Computed values

Within r2SCAN, K3In2Br5 in I4/mmm (-1.2% (100) biaxial strain) (remark: doubtful) is found to have an orientationally averaged effective hole mass (harmonic average) of 0.449 m_0.
Within rev-vdW-DF2+SOC, C10H10FeN4O10 in P-1 is found to have a highest spin magnetic moment among all atomic sites of 3.597 μB and a magnitude of the largest atomic orbital magnetic moment of 0.199 μB.
GaAl6NAs6 in Cm (constrained to the GaAl6NP6 lattice) was studied in r2SCAN+D3(BJ), where its computed lowest direct bandgap equals 0.837 eV.
HgZn4S2Te3 in R3m was studied in Stillinger-Weber (force field), where its mean atomic volume equals 26 A^3/atom.
Within DD-r2SCANH, PAt3 in R-3 (on the lattice of AsAt3) is found to have a computed Eg of 2.0 eV.
When Cr2GaN (P63/mmc) is measured, the density is 6.82 g/cm³ (theoretical density from lattice parameters). Cr2GaN in R3m (ferromagnetic) was studied in PBEsol, where its lattice parameter a equals 2.827 Å, its c lattice constant equals 18.61 Å, its density equals 7.259 g/cm^3 and its average nearest-neighbor distance equals 2.102 Å.
Ba3SiSe in Imma was studied in WC (remark: doubtful: it includes the strain energy of another functional's geometry), where its formation energy from the elements equals -0.9 eV/atom.
Within N12, ZrNbPd12Sb2 in I4/mmm is found to have a computed Eg of 0.0 eV.
VPtSe2Te2 in Cm (spins parallel) was studied in rVV10, where its lattice parameter a equals 13.54 Å, its lattice constant b equals 3.805 Å, its c lattice constant equals 6.332 Å, its density equals 7.550 g/cm^3 and its average nearest-neighbor distance equals 2.555 Å.
ordered PdSe0.5S1.5 in P2_1 was studied in HSE06 (remark: doubtful), where its computed Eg equals 0.8 eV.
ScRu2BP in Cmcm (on the lattice of YRu2BP) was studied in r2SCAN, where its bulk modulus B0 equals 156 GPa.
Within MACE-MPA-0 (machine-learned potential), Rh3Ni5 in I-4m2 is found to have a bulk modulus B0 of 217 GPa.